DFT results

According to r2SCAN, Cs<sub>2</sub>LiNp<sub>3</sub>O<sub>12</sub> in R-3m, No. 166 has an average electron effective mass of 42.00 mₑ.
At the r2SCAN+rVV10 level, Cs<sub>2</sub>HgPtCl<sub>6</sub> in I4/mmm, No. 139 shows a calculated lowest direct bandgap of 1.56 eV and a calculated energy gap including spin-orbit interaction of 1.31 eV.